Simulation summary

r2SCAN meta-GGA run on Cs4NaU3O12 (Im-3m) finished: cesium 5p occupation number per atom = 5.9, centroid of the occupied Cs 5p PDOS (E_F = 0) = -6.30 eV, uranium 6d occupation number per atom = 1.7, centroid of the occupied U 6d PDOS (E_F = 0) = -3.11 eV, uranium 5f occupation number per atom = 2.5, centroid of the occupied U 5f PDOS (E_F = 0) = -1.79 eV
r2SCAN meta-GGA run on intermetallic Pt3Ag2Au (P-3m1, no. 164) finished: platinum 5d occupation number per atom = 9.1, centroid of the occupied Pt 5d PDOS (E_F = 0) = -2.80 eV, silver 4d occupation number per atom = 9.8, centroid of the occupied Ag 4d PDOS (E_F = 0) = -4.45 eV, gold 5d occupation number per atom = 9.7, centroid of the occupied Au 5d PDOS (E_F = 0) = -4.21 eV
r2SCAN meta-GGA run on intermetallic LaAg5 (P6/mmm, no. 191) finished: lanthanum 5d occupation number per atom = 2.2, centroid of the occupied La 5d PDOS (E_F = 0) = -2.26 eV, lanthanum 4f occupation number per atom = 0.1, centroid of the occupied La 4f PDOS (E_F = 0) = -2.46 eV, silver 4d occupation number per atom = 9.8, centroid of the occupied Ag 4d PDOS (E_F = 0) = -4.97 eV
r2SCAN meta-GGA run on ZnRhF6 (zinc rhodium fluoride) (P-31c, no. 163) finished: zinc 3d occupation number per atom = 9.9, band center ε_3d − E_VBM of occupied Zn states = -4.05 eV, rhodium 4d occupation number per atom = 6.6, band center ε_4d − E_VBM of occupied Rh states = -3.21 eV, fluorine 2p occupation number per atom = 5.6, band center ε_2p − E_VBM of occupied F states = -3.83 eV
r2SCAN meta-GGA run on intermetallic YPdGa5 (P4/mmm, no. 123) finished: gallium 4p occupation number per atom = 1.9, centroid of the occupied Ga 4p PDOS (E_F = 0) = -3.70 eV
r2SCAN meta-GGA run on CrCoIr2 (Pmm2) finished: chromium 3d occupation number per atom = 5.0, centroid of the occupied Cr 3d PDOS (E_F = 0) = -2.67 eV, cobalt 3d occupation number per atom = 7.7, centroid of the occupied Co 3d PDOS (E_F = 0) = -2.82 eV, iridium 5d occupation number per atom = 7.9, centroid of the occupied Ir 5d PDOS (E_F = 0) = -3.78 eV
r2SCAN meta-GGA run on Rh2Pt8Sb (C2/m) finished: rhodium 4d occupation number per atom = 8.2, centroid of the occupied Rh 4d PDOS (E_F = 0) = -2.66 eV, platinum 5d occupation number per atom = 9.0, centroid of the occupied Pt 5d PDOS (E_F = 0) = -3.47 eV, antimony 5s occupation number per atom = 1.6, centroid of the occupied Sb 5s PDOS (E_F = 0) = -10.80 eV
r2SCAN+rVV10 run on Pb2Fe(CN)6 (P-3, no. 147) finished: carbon 2p occupation number per atom = 2.4, band center ε_2p − E_VBM of occupied C states = -3.88 eV, nitrogen 2p occupation number per atom = 3.7, band center ε_2p − E_VBM of occupied N states = -3.55 eV
r2SCAN meta-GGA run on ReTeS (F-43m, no. 216) finished: sulfur 3p occupation number per atom = 4.2, band center ε_3p − E_VBM of occupied S states = -5.67 eV
r2SCAN meta-GGA run on Au8Sn2Si (gold tin silicide) (C2/m, no. 12) finished: silicon 3p occupation number per atom = 3.1, centroid of the occupied Si 3p PDOS (E_F = 0) = -4.92 eV
r2SCAN meta-GGA run on CuMg5O6 (copper magnesium oxide) (C2/m, no. 12) finished: copper 3d occupation number per atom = 9.3, band center ε_3d − E_VBM of occupied Cu states = -2.40 eV, oxygen 2p occupation number per atom = 5.5, band center ε_2p − E_VBM of occupied O states = -3.30 eV
r2SCAN meta-GGA run on Mg3Pd2PtGa3 (P-62m) finished: gallium 4p occupation number per atom = 2.5, centroid of the occupied Ga 4p PDOS (E_F = 0) = -3.54 eV
r2SCAN+rVV10 run on C12H15NO (P21, no. 4) finished: nitrogen 2p occupation number per atom = 3.5, band center ε_2p − E_VBM of occupied N states = -2.64 eV
r2SCAN meta-GGA run on intermetallic Ag2Zn3 (R-3m, no. 166) finished: silver 4d occupation number per atom = 9.9, centroid of the occupied Ag 4d PDOS (E_F = 0) = -5.36 eV, zinc 3d occupation number per atom = 10, centroid of the occupied Zn 3d PDOS (E_F = 0) = -7.80 eV
r2SCAN meta-GGA run on Ba4Sb2O9 (P63/m, no. 176) finished: barium 5p occupation number per atom = 5.9, band center ε_5p − E_VBM of occupied Ba states = -10.47 eV, antimony 5s occupation number per atom = 0.7, band center ε_5s − E_VBM of occupied Sb states = -6.83 eV, antimony 5p occupation number per atom = 1.1, band center ε_5p − E_VBM of occupied Sb states = -3.57 eV
r2SCAN meta-GGA run on intermetallic SmGa (Cmcm, no. 63) finished: samarium 5d occupation number per atom = 2.0, centroid of the occupied Sm 5d PDOS (E_F = 0) = -1.39 eV, gallium 4s occupation number per atom = 1.1, centroid of the occupied Ga 4s PDOS (E_F = 0) = -5.97 eV, gallium 4p occupation number per atom = 2.3, centroid of the occupied Ga 4p PDOS (E_F = 0) = -1.58 eV
r2SCAN+U+rVV10 run on Rb2MnBr5 (rubidium manganese bromide) (I4mm, no. 107) finished: rubidium 4p occupation number per atom = 6.0, band center ε_4p − E_VBM of occupied Rb states = -9.85 eV, manganese 3d occupation number per atom = 5.2, band center ε_3d − E_VBM of occupied Mn states = -3.81 eV, bromine 4p occupation number per atom = 5.5, band center ε_4p − E_VBM of occupied Br states = -1.88 eV
r2SCAN meta-GGA run on In2BP3O12 (P63/m, no. 176) finished: indium 5s occupation number per atom = 0.5, band center ε_5s − E_VBM of occupied In states = -6.01 eV, indium 5p occupation number per atom = 0.7, band center ε_5p − E_VBM of occupied In states = -4.39 eV, boron 2p occupation number per atom = 1.1, band center ε_2p − E_VBM of occupied B states = -5.86 eV
r2SCAN+rVV10 run on LaRuSb2 (P4/nmm) finished: lanthanum 5d occupation number per atom = 2.2, centroid of the occupied La 5d PDOS (E_F = 0) = -2.65 eV, lanthanum 4f occupation number per atom = 0.2, centroid of the occupied La 4f PDOS (E_F = 0) = -1.63 eV, ruthenium 4d occupation number per atom = 7.6, centroid of the occupied Ru 4d PDOS (E_F = 0) = -2.19 eV
r2SCAN+rVV10 run on C12H24N3O12Tb (R3, no. 146) finished: nitrogen 2p occupation number per atom = 3.7, band center ε_2p − E_VBM of occupied N states = -4.72 eV, hydrogen 1s occupation number per atom = 0.6, band center ε_1s − E_VBM of occupied H states = -5.12 eV, terbium 5d occupation number per atom = 1.1, band center ε_5d − E_VBM of occupied Tb states = -3.42 eV
r2SCAN meta-GGA run on Sc3Pt3CuGe2 (P-62m) finished: scandium 3d occupation number per atom = 1.8, centroid of the occupied Sc 3d PDOS (E_F = 0) = -2.43 eV, platinum 5d occupation number per atom = 9.0, centroid of the occupied Pt 5d PDOS (E_F = 0) = -3.89 eV, copper 3d occupation number per atom = 9.7, centroid of the occupied Cu 3d PDOS (E_F = 0) = -3.16 eV
r2SCAN meta-GGA run on BaSn4(PO4)6 (R-3, no. 148) finished: phosphorus 3p occupation number per atom = 1.0, band center ε_3p − E_VBM of occupied P states = -4.88 eV, oxygen 2p occupation number per atom = 5.1, band center ε_2p − E_VBM of occupied O states = -2.56 eV
r2SCAN+rVV10 run on TlBa2LaSe4 (thallium barium lanthanum selenide) (P2/m, no. 10) finished: lanthanum 4f occupation number per atom = 0.2, band center ε_4f − E_VBM of occupied La states = -1.75 eV, selenium 4p occupation number per atom = 5.0, band center ε_4p − E_VBM of occupied Se states = -2.12 eV
r2SCAN+U run on Rb7EuFe6O2(PO4)8 (P-1) finished: rubidium 4p occupation number per atom = 6.0, band center ε_4p − E_VBM of occupied Rb states = -9.28 eV, europium 5d occupation number per atom = 1.2, band center ε_5d − E_VBM of occupied Eu states = -3.76 eV, europium 4f occupation number per atom = 6.2, band center ε_4f − E_VBM of occupied Eu states = -1.02 eV
r2SCAN meta-GGA run on CaPt2SnSi (calcium platinum tin silicide) (P4/nmm, no. 129) finished: silicon 3p occupation number per atom = 3.0, centroid of the occupied Si 3p PDOS (E_F = 0) = -4.26 eV
r2SCAN meta-GGA run on YNi2Zn2 (I4/mmm) finished: yttrium 4d occupation number per atom = 2.3, centroid of the occupied Y 4d PDOS (E_F = 0) = -2.48 eV, nickel 3d occupation number per atom = 9.0, centroid of the occupied Ni 3d PDOS (E_F = 0) = -1.80 eV, zinc 3d occupation number per atom = 9.9, centroid of the occupied Zn 3d PDOS (E_F = 0) = -7.36 eV
r2SCAN meta-GGA run on intermetallic La5Ga (C2/m, no. 12) finished: lanthanum 5d occupation number per atom = 2.2, centroid of the occupied La 5d PDOS (E_F = 0) = -1.03 eV, lanthanum 4f occupation number per atom = 0.1, centroid of the occupied La 4f PDOS (E_F = 0) = -0.68 eV, gallium 4s occupation number per atom = 1.2, centroid of the occupied Ga 4s PDOS (E_F = 0) = -6.00 eV
r2SCAN+rVV10 run on Ga2SnI8 (C2/m) finished: gallium 4s occupation number per atom = 1.1, band center ε_4s − E_VBM of occupied Ga states = -7.27 eV, gallium 4p occupation number per atom = 1.8, tin 5s occupation number per atom = 2.0, band center ε_5s − E_VBM of occupied Sn states = -5.27 eV, tin 5p occupation number per atom = 1.7
r2SCAN+U run on TlPbNpBr6 (thallium lead neptunium bromide) (P-31c, no. 163) finished: neptunium 6d occupation number per atom = 1.7, neptunium 5f occupation number per atom = 4.2, band center ε_5f − E_VBM of occupied Np states = -0.36 eV, bromine 4p occupation number per atom = 5.4, band center ε_4p − E_VBM of occupied Br states = -2.37 eV
r2SCAN meta-GGA run on intermetallic Rh3AuZn4 (Pmmm, no. 47) finished: rhodium 4d occupation number per atom = 8.8, centroid of the occupied Rh 4d PDOS (E_F = 0) = -2.02 eV, gold 5d occupation number per atom = 9.8, centroid of the occupied Au 5d PDOS (E_F = 0) = -5.25 eV, zinc 3d occupation number per atom = 10, centroid of the occupied Zn 3d PDOS (E_F = 0) = -7.01 eV
r2SCAN meta-GGA run on intermetallic SrMg2Au4 (I4/mmm, no. 139) finished: gold 5d occupation number per atom = 9.8, centroid of the occupied Au 5d PDOS (E_F = 0) = -4.70 eV
r2SCAN meta-GGA run on TiV3Ga2C2 (P3m1) finished: gallium 4p occupation number per atom = 2.3, centroid of the occupied Ga 4p PDOS (E_F = 0) = -3.33 eV, carbon 2p occupation number per atom = 3.3, centroid of the occupied C 2p PDOS (E_F = 0) = -4.44 eV